Calculated properties

At the transition-state theory on ωB97M-V//r2SCAN+rVV10 level, the reaction [CHO2]* + MoO2Cl2 → Cl* + [CHO2]MoO2Cl at a full inhibitor layer of HCOOH (bound by HCOOH + OH* → CHO2* + H2O; 4.1 per nm²), less one molecule per cell, on amorphous SiO<sub>2</sub> with 4.1 OH/nm² (surface cell area 1.45 nm², p = 10 Pa) (remark: not checked against measurements; one patch of a glass that a learned potential made; the slab has a lower form; with estimated vibrations) shows a common logarithm of the forward reaction rate coefficient (per second, from the adsorbed state) at 400 °C of 0.4.

At the detailed balance with unit sticking on rev-vdW-DF2 level, CH<sub>4</sub> adsorbed on the Ru (0001) facet (remark: this method missed its lab check on binding energies) shows a log10 of the thermal desorption rate constant k<sub>des</sub> in s⁻¹ at 200 °C of 11.4, a log10 of the thermal desorption rate constant k<sub>des</sub> in s⁻¹ at 300 °C of 11.4 and a log10 of the thermal desorption rate constant k<sub>des</sub> in s⁻¹ at 400 °C of 11.4.

At the r²SCAN level, the Sb<sub>Si</sub>–N<sub>i</sub> pair in c-Si (charge +1, Cs symmetry, local vibrational mode: the 2nd highest of 2) shows a change in harmonic vibrational frequency on ¹⁵N labelling of the ¹⁴N atom of the defect of -19.7 1/cm.

At the r²SCAN level, 4H-SiC (P63mc) with a substitutional Bi concentration of 1.3×10²¹/cm³ (2.78% of C lattice sites) (ordered neutral h-site dopants, 4 Si neighbors, undoped-host lattice (r2SCAN), site sym. 3m, w/o SOC) (remark: the same calculation in HSE06 missed its lab check; another form is close in energy, and other methods may prefer it) shows a calculated band-gap change ΔE<sub>g</sub> for jellium electron doping of the pure host to the same carrier concentration of -0.012 eV, an optical effective mass m*<sub>opt</sub> of the dopant-free host with as many extra electrons and a uniform neutralizing background of 0.443 m₀ and a Drude plasma frequency of the pristine host with the same electron concentration and a uniform compensating background of 2.05 eV.

At the r2SCAN+rVV10//rev-vdW-DF2 level, the reaction CNH* → CN* + H* on Co/Si-terminated CoSi(100) (remark: the same calculation in rev-vdW-DF2 missed its lab check; the slab's lower magnetic state isn't used) shows an activation barrier relative to the adsorbed reactant of 1.18 eV.

At the HSE level, Cl on O's site in a stack of monoclinic HfO<sub>2</sub>(001) between TaC(001) electrodes (N = 7.5×10¹³ cm⁻², 2.3 Å from the electrode's outermost plane at interface 1, site with 2 Hf and 1 Ta bonds) (remark: one site in one model; another form of the defect shifts it differently; includes a wider rearrangement of the stack; only its sign was checked against measurements) shows a ΔΦ<sub>e</sub>, positive for increasing effective work function of 0.40 eV.

According to r2SCAN-D4/SMD//B3LYP-D4, S(O)<sub>2</sub>(OH)(OOH) + Si<sub>2</sub>H<sub>6</sub> → H<sub>2</sub>SO<sub>4</sub> + SiH<sub>3</sub>(OSiH<sub>3</sub>) (in water) (1 M undissociated species in pure water, implicit solvent only) (remark: checked against only a few measurements) has a free energy of reaction ΔG<sub>r</sub> (T = 25 °C) of -503.8 kJ mol⁻¹.

According to PBEsol on rescaled r2SCAN geometries (VASP), boron occupying the carbon site at a single Shockley fault with (3,1) stacking on the (0001) plane of SiC (No. 186) (4H polytype, Zhdanov notation read towards the Si face, charge state -1, referenced to its bulk cubic site on the lower-energy side of the polar fault) (remark: not checked against measurements; uncertain by about 0.005 eV from the potential step across the fault) has an E<sub>site</sub> at d = 0.9 Å from the fault center (cation-face side, cubic layer) of -0.049 eV and a relative defect energy ΔE at a cubic (k) site 1.6 Å from the fault mid-plane towards the anion-polar face of 0.039 eV.

According to ωB97X-D3(BJ), the Si(CH₃)₄ + AlCl₃ → SiCl(CH₃)₃ + Al(CH₃)Cl₂ ligand-exchange transition state in the gas phase (singlet PES) has a r(Al–C) for the bond being formed of 2.00 angstrom and a Mayer bond order between the bond-forming Al and C atoms of 0.82.

At the detailed balance with unit sticking on rev-vdW-DF2 level, SiI<sub>2</sub>* on mixed Ru/Si-terminated RuSi(110) (CsCl structure) (remark: this method missed its lab check on binding energies; some starts fell apart, so it may be short-lived) shows a log10 of the thermal desorption rate constant k<sub>des</sub> in s⁻¹ at 200 °C of -11.1, a log10 of the thermal desorption rate constant k<sub>des</sub> in s⁻¹ at 300 °C of -6.3 and a log10 of the thermal desorption rate constant k<sub>des</sub> in s⁻¹ at 400 °C of -2.9.

According to r2SCAN+rVV10 with HSE06 band edges, Ta on Ge's site in alpha-GeSe (Pnma) (remark: a further charge may be stable) has a maximum stable charge state, q<sub>max</sub> of 3 e.

According to RPBE//rev-vdW-DF2, a TiSi<sub>2</sub>(011) slab (No. 70) (outer planes as cut: Si2/Si2/Ti2/Si2 at depths of 0.0/1.0/2.0/3.0 Å, axes: 4.8 × 8.3 × 8.5 Å) (remark: not checked against measurements) has a work function φ of 4.74 eV. In experiments on TiSi2 (Fddd), the work function is 4 eV.

At the r2SCAN+rVV10 level, the reaction C6H17N2Si* + H2O → SiMe2(NMe2)2 + OH* at a full inhibitor layer of bis(dimethylamino)dimethylsilane (bound by SiMe2(NMe2)2 → SiC6H17N2* + ½ H2; 2.0 per nm²) on clean (110) facet of Mo (in-plane cell area 1.54 nm²) (remark: this method missed its lab check on layers' densities and losses) shows a ΔE‡ relative to the separated reactants of 0.25 eV.

At the r2SCAN+rVV10 level, the reaction O-H* + MoO2Cl2 → O-MoO2Cl* + HCl at a full inhibitor layer of bis(dimethylamino)dimethylsilane (bound by SiMe2(NMe2)2 + H* → SiC4H12N* + C2H7N; 2.3 per nm²) on hydroxylated monoclinic ZrO2(-111), with 4.5 bridging OH per nm² (1.33 nm² cell) (remark: an unconfirmed saddle; the reference layer relaxed to a lower form) shows a reacting H···Cl separation at the transition state of 1.75 angstrom, a reacting Mo···O separation at the transition state of 1.95 angstrom, a reacting O···H separation at the transition state of 1.07 angstrom and a reacting Mo···Cl separation at the transition state of 3.41 angstrom.

According to r²SCAN, near-interface regular oxygen atom, a-HfO<sub>2</sub> on a-In<sub>3</sub>GaZn<sub>2</sub>O<sub>8</sub> (4.0 Å into the amorphous In3GaZn2O8 from interface 1, total charge +1, reaction: O-H → H on another O, sought towards the channel's middle) (remark: one path at one site in one model; the products have a lower arrangement; only H's modes are counted, with one too many at the saddle; not checked against measurements) has a ΔE<sub>ZPE</sub>‡ (forward, H) of -0.069 eV, a ΔE<sub>ZPE</sub>‡ (forward, D) of -0.049 eV, a ZPE correction to the reverse activation energy (H) of -0.073 eV, a change in reverse barrier height due to zero-point energy, D case of -0.051 eV, a reaction-energy shift from zero-point motion for ¹H of 0.003 eV and a zero-point vibrational energy (ZPVE) correction to the energy of reaction, deuterium case of 0.002 eV.

At the r²SCAN level, an In atom (bonded to 6 O; 3.65 Å from the defect) at an O vacancy holding two H (charge 0; as two H on metals; the missing O was bonded to 3 In; nearest metals In at 2.0 Å, In at 2.1 Å, In at 2.3 Å, In at 2.8 Å and In at 3.3 Å) in a-In-Zn-O (cation ratio In:Zn = 5:1) (remark: not checked against measurements; a learned potential made the glass; with the core hole its sign may differ) shows an initial-state indium 1s core-electron binding energy minus its mean value in the film without defects of -0.36 eV and a change in the atom's initial-state In 1s binding energy on introducing the defect of 0.01 eV.